Calculated properties

Crystal  Space group  System  Method  Remark  Result
defect chalcopyrite zinc thiogallate  -  S vacancy defect (VS)  r2SCAN with HSE06 band edges  further charges may be stable  ZPL position for electron capture by a center of charge +2 1.88 eV; relaxation energy E<sub>rel</sub> (electron capture, initial charge +2) 1.05 eV; ⟨ħω⟩ (e⁻ capture, initial q = +2) 15 meV; lower limit of the Huang-Rhys parameter for electron capture at q = +2 69.5; classical barrier for nonradiative electron capture in the +2 charge state 0.16 eV; emission peak energy for radiative electron capture in charge state +2 0.83 eV
NaPb<sub>2</sub>IO<sub>6</sub>  No. 14  (001) surface plane, Pb-terminated, with O beneath, from the bulk band edges  HSE06  -  ionization potential 6.28 eV